Calculated properties

- InGaZnO4 (R3m) with Pb on 11.1% of the Zn sites (1.4×10²¹ cm⁻³), crystal with Ga and Zn in separate layers, periodic array of neutral dopants, at the undoped r2SCAN lattice, no spin-orbit coupling: HSE06 on r2SCAN geometries (remark: not checked against measurements) theoretical ⟨E⟩ − E$_v$ of the impurity band in the bandgap 1.77 eV, theoretical lower edge of the impurity band (IB) in the bandgap relative to E$_V$ 1.48 eV, theoretical maximum energy of the in-gap impurity band (IB), referenced to E$_v$ 1.83 eV, fractional occupancy f of the in-gap impurity band 100 %, degree of localisation on Pb of the impurity band in the gap 32 %, weight of the in-gap impurity band on the neighbors of Pb 51 %
- Bi-substituted β-Ga$_2$O$_3$ (C2/m, Bi on Ga sites, Bi/(Bi+Ga) = 4.17 at.%, 1.6×10²¹ cm⁻³), ordered neutral dopants, site CN = 6 (O neighbors), undoped-host lattice (r2SCAN), site sym. m, w/o SOC: LAK on r2SCAN geometries (remark: not checked against measurements) theoretical ⟨E⟩ − E$_v$ of the impurity band in the bandgap 1.38 eV, theoretical lower edge of the impurity band (IB) in the bandgap relative to E$_V$ 1.15 eV, theoretical maximum energy of the in-gap impurity band (IB), referenced to E$_v$ 1.44 eV, fractional occupancy f of the in-gap impurity band 100 %, degree of localisation on Bi of the impurity band in the gap 28 %, weight of the in-gap impurity band on the neighbors of Bi 59 %